With DFT (r2SCAN), we obtain for ScCr6Ge6 (Amm2) an elongation of the equilibrium crystal shape of 1.05, an ECS flatness of 1.058, a fraction of the Wulff shape covered by the predominant {hkl} family of 24 %, a weighted surface energy of the Wulff shape of 1.35 J/m^2, a formation energy E_f of 5 nm NPs of -0.005 eV/atom and a Wulff shape sphericity Ψ of 0.95. With r2SCAN+rVV10, we obtain for HfSnO4 (Cmmm) an elongation of the equilibrium crystal shape of 1.16, an ECS flatness of 1.1, a fraction of the Wulff shape covered by the predominant {hkl} family of 36 %, a weighted surface energy of the Wulff shape of 1.72 J/m^2, a formation energy E_f of 5 nm NPs of -2.707 eV/atom and a Wulff shape sphericity Ψ of 0.94. With r2SCAN+rVV10, we obtain for CdIn2GeN4 (I-42m) an elongation of the equilibrium crystal shape of 1, an ECS flatness of 1.114, a fraction of the Wulff shape covered by the predominant {hkl} family of 34 %, a weighted surface energy of the Wulff shape of 1.83 J/m^2, a formation energy E_f of 5 nm NPs of 0.063 eV/atom and a Wulff shape sphericity Ψ of 0.93. Calculations on ordered Sc3.5In1.5N (Cmmm) with DFT (r2SCAN) yield an elongation of the equilibrium crystal shape of 1.08, an ECS flatness of 1.578, a fraction of the Wulff shape covered by the predominant {hkl} family of 42 %, a weighted surface energy of the Wulff shape of 1.21 J/m^2, a formation energy E_f of 5 nm NPs of -0.922 eV/atom and a Wulff shape sphericity Ψ of 0.86. With DFT (r2SCAN), we obtain for Hf2CH2 (P-3m1) an elongation of the equilibrium crystal shape of 1, an ECS flatness of 1.61, a fraction of the Wulff shape covered by the predominant {hkl} family of 65 %, a weighted surface energy of the Wulff shape of 1.65 J/m^2, a formation energy E_f of 5 nm NPs of -0.738 eV/atom and a Wulff shape sphericity Ψ of 0.81. With DFT (r2SCAN), we obtain for Zr4C3 (C2/m) an elongation of the equilibrium crystal shape of 1.15, an ECS flatness of 1.425, a fraction of the Wulff shape covered by the predominant {hkl} family of 30 %, a weighted surface energy of the Wulff shape of 1.90 J/m^2, a formation energy E_f of 5 nm NPs of -0.573 eV/atom and a Wulff shape sphericity Ψ of 0.88. With r2SCAN+rVV10, we obtain for TlTb4Se3 (I4/mmm) an elongation of the equilibrium crystal shape of 1.05, an ECS flatness of 1, a fraction of the Wulff shape covered by the predominant {hkl} family of 59 %, a weighted surface energy of the Wulff shape of 0.85 J/m^2 and a formation energy E_f of 5 nm NPs of -1.530 eV/atom. With r2SCAN+rVV10, we obtain for CuCd2AlSe4 (I-42m) an elongation of the equilibrium crystal shape of 1.1, an ECS flatness of 1, a fraction of the Wulff shape covered by the predominant {hkl} family of 41 %, a weighted surface energy of the Wulff shape of 0.55 J/m^2, a formation energy E_f of 5 nm NPs of -0.611 eV/atom and a Wulff shape sphericity Ψ of 0.93. Calculations on Li2PdPt (R3m) with DFT (r2SCAN) (remark: with most of the surface rearranged) yield an elongation of the equilibrium crystal shape of 1.01, an ECS flatness of 1, a weighted surface energy of the Wulff shape of 1.251 J/m^2, a formation energy E_f of 5 nm NPs of -0.389 eV/atom and a Wulff shape sphericity Ψ of 0.95. With r2SCAN+rVV10, we obtain for HgBeS2 (I-42d) an elongation of the equilibrium crystal shape of 1, an ECS flatness of 1.05, a fraction of the Wulff shape covered by the predominant {hkl} family of 66 %, a weighted surface energy of the Wulff shape of 0.57 J/m^2, a formation energy E_f of 5 nm NPs of -0.609 eV/atom and a Wulff shape sphericity Ψ of 0.906. With r2SCAN+rVV10, we obtain for ordered In0.5Ga0.5O (R-3m) an elongation of the equilibrium crystal shape of 1, an ECS flatness of 1.62, a fraction of the Wulff shape covered by the predominant {hkl} family of 27 %, a weighted surface energy of the Wulff shape of 1.10 J/m^2, a formation energy E_f of 5 nm NPs of -1.587 eV/atom and a Wulff shape sphericity Ψ of 0.89. With r2SCAN+rVV10, we obtain for CaGe3 (I4/mmm) an elongation of the equilibrium crystal shape of 1.09, an ECS flatness of 1, a fraction of the Wulff shape covered by the predominant {hkl} family of 31 %, a weighted surface energy of the Wulff shape of 0.786 J/m^2, a formation energy E_f of 5 nm NPs of -0.161 eV/atom and a Wulff shape sphericity Ψ of 0.96. Calculations on Hf2Zr8NiSb5 (I422) with DFT (r2SCAN) yield an elongation of the equilibrium crystal shape of 1, an ECS flatness of 1.03, a fraction of the Wulff shape covered by the predominant {hkl} family of 24 %, a weighted surface energy of the Wulff shape of 1.54 J/m^2, a formation energy E_f of 5 nm NPs of -0.454 eV/atom and a Wulff shape sphericity Ψ of 0.98. With DFT (r2SCAN), we obtain for HfTi4N4 (I4/m) an elongation of the equilibrium crystal shape of 1, an ECS flatness of 1.016, a fraction of the Wulff shape covered by the predominant {hkl} family of 66 %, a weighted surface energy of the Wulff shape of 1.60 J/m^2, a formation energy E_f of 5 nm NPs of -1.601 eV/atom and a Wulff shape sphericity Ψ of 0.81. With r2SCAN+rVV10, we obtain for mercury indium selenide (I-4) an elongation of the equilibrium crystal shape of 1.129, an ECS flatness of 1, a fraction of the Wulff shape covered by the predominant {hkl} family of 46 %, a weighted surface energy of the Wulff shape of 0.55 J/m^2, a formation energy E_f of 5 nm NPs of -0.452 eV/atom and a Wulff shape sphericity Ψ of 0.94. Calculations on ordered Sn0.75Ge0.25 (P-4m2) with r2SCAN+rVV10 yield an elongation of the equilibrium crystal shape of 1.01, an ECS flatness of 1, a fraction of the Wulff shape covered by the predominant {hkl} family of 22 %, a weighted surface energy of the Wulff shape of 0.82 J/m^2, a formation energy E_f of 5 nm NPs of 0.237 eV/atom and a Wulff shape sphericity Ψ of 0.98. With r2SCAN+rVV10, we obtain for indium monoselenide (I4/mmm) an elongation of the equilibrium crystal shape of 1.49, an ECS flatness of 1, a fraction of the Wulff shape covered by the predominant {hkl} family of 38 %, a weighted surface energy of the Wulff shape of 0.42 J/m^2, a formation energy E_f of 5 nm NPs of -0.533 eV/atom and a Wulff shape sphericity Ψ of 0.93. With DFT (r2SCAN), we obtain for γ-dicalcium silicate an elongation of the equilibrium crystal shape of 1.07, an ECS flatness of 1.07, a fraction of the Wulff shape covered by the predominant {hkl} family of 27 %, a weighted surface energy of the Wulff shape of 1.17 J/m^2, a formation energy E_f of 5 nm NPs of -3.201 eV/atom and a Wulff shape sphericity Ψ of 0.95. Calculations on Ca2Mg3Al (R-3m) with r2SCAN+rVV10 yield an elongation of the equilibrium crystal shape of 1.01, an ECS flatness of 1, a weighted surface energy of the Wulff shape of 0.874 J/m^2, a formation energy E_f of 5 nm NPs of 0.014 eV/atom and a Wulff shape sphericity Ψ of 0.97. With DFT (r2SCAN), we obtain for YAM (P21/c) an elongation of the equilibrium crystal shape of 1.18, an ECS flatness of 1.14, a fraction of the Wulff shape covered by the predominant {hkl} family of 60 %, a weighted surface energy of the Wulff shape of 1.201 J/m^2, a formation energy E_f of 5 nm NPs of -3.554 eV/atom and a Wulff shape sphericity Ψ of 0.86. With DFT (r2SCAN), we obtain for alpha-thorium dicarbide an elongation of the equilibrium crystal shape of 1.01, an ECS flatness of 1.08, a fraction of the Wulff shape covered by the predominant {hkl} family of 64 %, a weighted surface energy of the Wulff shape of 1.097 J/m^2, a formation energy E_f of 5 nm NPs of -0.234 eV/atom and a Wulff shape sphericity Ψ of 0.81. Calculations on Ba2IrO3 (Immm) with DFT (r2SCAN) yield an elongation of the equilibrium crystal shape of 1.01, an ECS flatness of 1.382, a fraction of the Wulff shape covered by the predominant {hkl} family of 63 %, a weighted surface energy of the Wulff shape of 0.70 J/m^2, a formation energy E_f of 5 nm NPs of -2.017 eV/atom and a Wulff shape sphericity Ψ of 0.88. Calculations on Bi2Ge2S5 (P-3m1) with vdW-DF-cx yield an elongation of the equilibrium crystal shape of 1, an ECS flatness of 2.79, a fraction of the Wulff shape covered by the predominant {hkl} family of 56 %, a weighted surface energy of the Wulff shape of 0.29 J/m^2, a formation energy E_f of 5 nm NPs of -0.279 eV/atom and a Wulff shape sphericity Ψ of 0.76. Calculations on Zr2TaTe6 (C2/m) with optB86b-vdW yield an elongation of the equilibrium crystal shape of 1.03, an ECS flatness of 2.47, a fraction of the Wulff shape covered by the predominant {hkl} family of 51 %, a weighted surface energy of the Wulff shape of 0.40 J/m^2, a formation energy E_f of 5 nm NPs of -0.580 eV/atom and a Wulff shape sphericity Ψ of 0.79. With r2SCAN+rVV10, we obtain for Sr3Ag3In8 (Immm) an elongation of the equilibrium crystal shape of 1.01, an ECS flatness of 1.015, a fraction of the Wulff shape covered by the predominant {hkl} family of 31 %, a weighted surface energy of the Wulff shape of 0.88 J/m^2, a formation energy E_f of 5 nm NPs of -0.248 eV/atom and a Wulff shape sphericity Ψ of 0.96. Calculations on PtSe (P42/m) with r2SCAN+rVV10 yield an elongation of the equilibrium crystal shape of 1.06, an ECS flatness of 1, a fraction of the Wulff shape covered by the predominant {hkl} family of 26 %, a weighted surface energy of the Wulff shape of 1.19 J/m^2, a formation energy E_f of 5 nm NPs of -0.175 eV/atom and a Wulff shape sphericity Ψ of 0.96. With r2SCAN+rVV10, we obtain for CaLaZn4 (Imm2) an elongation of the equilibrium crystal shape of 1.16, an ECS flatness of 1.082, a fraction of the Wulff shape covered by the predominant {hkl} family of 37 %, a weighted surface energy of the Wulff shape of 1.05 J/m^2, a formation energy E_f of 5 nm NPs of -0.170 eV/atom and a Wulff shape sphericity Ψ of 0.93. With DFT (r2SCAN), we obtain for Ba4PdO6 (R-3c) an elongation of the equilibrium crystal shape of 1.37, an ECS flatness of 1, a fraction of the Wulff shape covered by the predominant {hkl} family of 47 %, a weighted surface energy of the Wulff shape of 0.78 J/m^2, a formation energy E_f of 5 nm NPs of -2.205 eV/atom and a Wulff shape sphericity Ψ of 0.92. Calculations on Gd3Bi2O8 (Cm) with DFT (r2SCAN) yield an elongation of the equilibrium crystal shape of 1.06, an ECS flatness of 1.184, a weighted surface energy of the Wulff shape of 0.60 J/m^2, a formation energy E_f of 5 nm NPs of -2.520 eV/atom and a Wulff shape sphericity Ψ of 0.91. With DFT (r2SCAN), we obtain for Ta2Nb3Mo2 (R-3m) an elongation of the equilibrium crystal shape of 1.02, an ECS flatness of 1, a weighted surface energy of the Wulff shape of 2.67 J/m^2, a formation energy E_f of 5 nm NPs of 0.257 eV/atom and a Wulff shape sphericity Ψ of 0.95. With DFT (r2SCAN), we obtain for NiCu5 (Cmmm) an elongation of the equilibrium crystal shape of 1, an ECS flatness of 1.06, a weighted surface energy of the Wulff shape of 1.771 J/m^2, a formation energy E_f of 5 nm NPs of 0.173 eV/atom and a Wulff shape sphericity Ψ of 0.93. With r2SCAN+D4, we obtain for trigonal zirconium molybdate (P-31c) an elongation of the equilibrium crystal shape of 1, an ECS flatness of 3.07, a fraction of the Wulff shape covered by the predominant {hkl} family of 49 %, a weighted surface energy of the Wulff shape of 0.40 J/m^2, a formation energy E_f of 5 nm NPs of -2.490 eV/atom and a Wulff shape sphericity Ψ of 0.72.